Computed values

With DD-PBE0 on HSE06 geometries, we obtain for Ga_Zr–N_O in monoclinic ZrO2 in P2_1/c (charge +3, spin 1/2, on the O site with 3 Zr at a mean 2.09 Å, about C1 symmetry, nucleus: Zr with 6 O at 2.00 to 2.29 Å and 1 N at 2.79 Å, 2.79 Å from the atom with the most spin) a CQ(⁹¹Zr) of 57.6 MHz and an integrated spin magnetization in the atom's Voronoi volume of 0.016 electrons.
With HSE06 hybrid DFT, we obtain for Sr on Hf's site next to a vacancy of O in HfZrO4 in Pc (polar orthorhombic phase, Hf and Zr in alternate (001) planes, charge +1, spin 1/2, on the O site with 2 Hf and 1 Zr at a mean 2.11 Å, about C1 symmetry, nucleus: Zr with 7 O at 2.07 to 2.26 Å, 2.07 Å from the atom with the most spin) (remark: this charge is never the stable one) a CQ(⁹¹Zr) of -26.4 MHz, a quadrupolar asymmetry parameter ηQ of 0.79, an integrated spin magnetization in the atom's Voronoi volume of -0.007 electrons, a local s-channel spin population (PAW-sphere projection) of -0.002 electrons and an integrated d spin density inside the atomic PAW sphere of -0.006 electrons.